First-principles data

Formula	Symmetry	Case	Method	Remark	Result
amorphous In-Ga mixed oxide with a molar In-to-Ga ratio of 3:1	-	O atom (bonded to 3 In and 1 Ga; 2.70 Å from the defect) at interstitial H (charge -1; as a hydroxyl; nearest metals In at 2.6 Å, Ga at 2.8 Å, Ga at 2.8 Å, In at 2.9 Å and Ga at 3.0 Å)	r2SCAN meta-GGA	not checked against measurements; a learned potential made the glass; it may ionize in a larger cell; metals trap two of the electrons, and in HSE06 such forms are almost never as stable as charge +1; without the cell's charged background, about 0.2 eV higher per unit of positive charge; with the core hole its sign may differ	initial-state O 1s binding-energy shift (relative to its element's mean in the defect-free film) 0.12 eV; initial-state O 1s binding-energy shift (relative to the same atom without the defect) -0.31 eV
α-cristobalite SiO2(101) with 4.9 single silanols per nm²	-	Cl atom (in Cl4Si2; bonded to Si; one of 4 alike) of the adsorbed product of the step O-Si(SiCl3)Cl2* + H → O-Si(SiCl3)Cl* + HCl (earlier: Si2Cl6 binds at O-H and loses Cl as HCl; SiCl3 = trichlorosilyl), coverage 0.61 per nm²	PBEsol ΔSCF on r2SCAN+rVV10 geometries	its lab check passed, but had no case like this; the product may have lower forms	core-level Cl 2p3/2 binding energy (from the vacuum level of the adsorbate-free surface, calibrated to one measured line) 205.72 eV
monoclinic hafnium(IV) oxide	P2₁/c	Hf-site La, charge +1, spin 1, about C1 symmetry, nucleus: Hf with 7 O at 2.04 to 2.18 Å, 2.04 Å from the atom with the most spin	PBEsol on HSE06 geometries	a lower, rearranged state exists	net spin on the atom (in its Voronoi cell) -0.014 electrons
amorphous In-Zn mixed oxide with a molar In-to-Zn ratio of 1:1	-	In atom (bonded to 5 O; to 4 O without the defect; 2.63 Å from the defect) at interstitial H (charge -1; as a hydroxyl; nearest metals In at 2.6 Å, In at 2.7 Å, In at 2.7 Å, Zn at 2.9 Å and Zn at 3.1 Å)	r2SCAN meta-GGA	such values missed their lab check, which had only other elements; a learned potential made the glass; metals trap two of the electrons, and in HSE06 such forms are almost never as stable as charge +1; includes a lasting rearrangement of the glass	quadrupole coupling C_Q of ¹¹⁵In -287 MHz; field-gradient asymmetry η 0.67
α-aluminum(III) oxide	R3̄c	Al-site P, charge 0, atom: O with 1 P at 1.73 Å and 3 Al at 1.88 to 2.18 Å, 1.7 Å from the defect	PBEsol ΔSCF on r2SCAN geometries	such values missed their lab check	core-level O 1s binding-energy shift (relative to the perfect crystal) 0.57 eV
the aqueous oxidation of the Ge-Si bond of Ge(SiH3)(OH)2-SiH3 (a cluster model of SiGe) by H2O2 with HF	-	3 further explicit waters, etchant at 1 mol/L, its parts already together, multistep oxidation	LC-ωPBE-D3(BJ)/SMD//B3LYP-D4	this method missed its lab check	Gibbs energy of the third intermediate relative to the separated reactants (with the bond broken and nothing in its place, 25 °C) 27.7 kJ/mol; Gibbs energy of the fourth intermediate relative to the separated reactants (with the bond broken and nothing in its place, 25 °C) 35.3 kJ/mol; Gibbs energy of the fifth transition state relative to the separated reactants (Ge-O forms and O-O breaks, 25 °C) 96.3 kJ/mol; Gibbs energy of the product complex relative to the separated reactants (25 °C) -444.3 kJ/mol
aqueous cleavage of the Si-Si bond of Si(BH3⁻)(SiH3)(OH)-SiH3 (a cluster model of silicon with boron) by HF2⁻	-	explicit solvation by 3 extra waters, 1 molar etchant, direct channel, not via an adduct	ωB97M-V/C-PCM//B3LYP-D4	this method missed its lab check; the change with temperature is unreliable; continuum solvation is poor at so high a charge	log10 of the Eyring rate per bond in s⁻¹ (80 °C, 1 mol/L of etchant) -1.6
Ge-doped t-Hf₀.₅Zr₀.₅O₂ (P42/nmc, 6.25% Ge on cation sites)	-	coherent with the (111) plane of the polar phase at +1% biaxial strain, in its own most stable orientation, one SQS supercell (Hf₁₅Zr₁₅Ge₂O₆₄)	r2SCAN+rVV10	this method missed its lab check; the tetragonal cell is distorted, and is tetragonal only on average	energy relative to the polar Pca21 film 1.9 meV per formula unit